Compound, Symmetry, Theory, Computed minimum direct energy gap [eV]
YbSn(PO4)2, C2/c, HSE, 0.77
CaLa2RuO6, "P21/c, No. 14", HSE, 1.99